DFT results

PBEsol predicts that ordered Li0.5Na0.5CoO2 (#12) (remark: doubtful) has a harmonic mean of the directional hole effective masses of 4.103 m_e.

PBEsol gives SrSnO3 (#166) (cell parameters taken from SrTiO3) a static ε_r of 25.7. As measured, unstrained SrSnO3 (perovskite, Pnma) has a static permittivity of 18 (ceramic, 293 K, at 1 MHz).